Computed values

TPSS run on orthorhombic zirconium niobium titanium germanide (ZrNb3Ti2Ge4) (Amm2, #38) finished: D(E) averaged from about 0.4 eV below to about 0.4 eV above EF = 0.450 states/eV per atom
HISS run on triclinic tin germanide (Sn3Ge4) (P1, #1), Mn substituting for Sn (MnSn) (site 2 of 6), 1 in 12 finished: D(E) averaged from about 0.4 eV below to about 0.4 eV above EF = 0.123 states/eV per atom, spin polarisation near the Fermi level = 23.22 %, cell spin magnetic moment = 3.682 Bohr magnetons, largest atomic spin magnetic moment = 4.281 Bohr magnetons
GGA-PBEsol run on orthorhombic yttrium germanide (Y5Ge3) (Fmmm, #69), neutral C interstitial (C(i)), 32-atom cell finished: D(E) averaged from about 0.4 eV below to about 0.4 eV above EF = 0.860 states/eV per atom
MS-B86bl run on hexagonal scandium cobalt silicide (Sc2Co3Si) (P63/mmc, #194), Ge substituting for Si (GeSi), 1 in 6 finished: D(E) averaged from about 0.4 eV below to about 0.4 eV above EF = 0.927 states/eV per atom
HSEsol run on cubic Sc-Pt-Pd-In compound ScPtPdIn (F-43m, #216), Ge substituting for In (GeIn), 1 in 8 finished: D(E) averaged from about 0.4 eV below to about 0.4 eV above EF = 0.366 states/eV per atom
vdW-DF3-opt2 run on tetragonal Mo-Ni-Ga compound MoNi9Ga2 (P4/mmm, #123) finished: D(E) averaged from about 0.4 eV below to about 0.4 eV above EF = 0.725 states/eV per atom
vdW-DF2 run on tetragonal Y-Pt-Ni-Al compound Y2Pt4NiAl3 (P-4m2, #115), neutral missing Pt atom (VPt) (site 3 of 3), 30-atom cell finished: D(E) averaged from about 0.4 eV below to about 0.4 eV above EF = 0.519 states/eV per atom
HSEsol run on monoclinic Cu-Zn compound Cu3Zn (C2/m, #12) finished: D(E) averaged from about 0.4 eV below to about 0.4 eV above EF = 0.209 states/eV per atom
GGA-PBEsol run on monoclinic bismuth sulfide (Bi5S7) (C2/m, #12), neutral missing S atom (VS) (site 3 of 4), 36-atom cell finished: D(E) averaged from about 0.4 eV below to about 0.4 eV above EF = 0.237 states/eV per atom
OFR2 run on trigonal Sc-Ir-Ni compound Sc3Ir2Ni (P-3m1, #164), Pd substituting for Ir (PdIr) (site 2 of 3), 1 in 12 finished: D(E) averaged from about 0.4 eV below to about 0.4 eV above EF = 0.507 states/eV per atom
r²SCAN+SOC run on cubic Nb-Rh compound Nb15Rh (Pm-3m, #221) finished: D(E) averaged from about 0.4 eV below to about 0.4 eV above EF = 1.123 states/eV per atom
rMS-RPBEl run on rhombohedral Ba-Mg-Au-Ag compound BaMgAuAg (R3m, #160), neutral Mg on the Au site (MgAu), 32-atom cell finished: D(E) averaged from about 0.4 eV below to about 0.4 eV above EF = 0.494 states/eV per atom
r²SCAN run on CaYPd5Si2 (P4/mmm), neutral Pd interstitial, 36-atom cell finished: D(E) averaged from about 0.4 eV below to about 0.4 eV above EF = 0.406 states/eV per atom
r²SCAN run on L10 NiPt (P4/mmm), Ru substituting for Ni, 1 in 16 finished: D(E) averaged from about 0.4 eV below to about 0.4 eV above EF = 1.045 states/eV per atom, spin polarisation near the Fermi level = -52.41 %, largest atomic spin magnetic moment = 1.193 Bohr magnetons
vdW-DF2 run on trigonal strontium silver copper antimonide (SrAgCu2Sb2) (P-3m1, #164), Ga substituting for Sb (GaSb), 1 in 8 finished: D(E) averaged from about 0.4 eV below to about 0.4 eV above EF = 0.372 states/eV per atom
DFT-LDA run on trigonal Ni-Ag-Al compound Ni2AgAl3 (P3m1, #156), Co substituting for Ni (CoNi) (6-fold site), 1 in 8 finished: D(E) averaged from about 0.4 eV below to about 0.4 eV above EF = 0.539 states/eV per atom